bismuth arsenide (No. 225); r²SCAN+rVV10; calculated density: 8.90 g/cm3; energy relative to competing phases: 51 meV atom⁻¹; cohesive energy E$_c$: 2.80 eV per atom; DOS at the Fermi level: 0.04 per eV per atom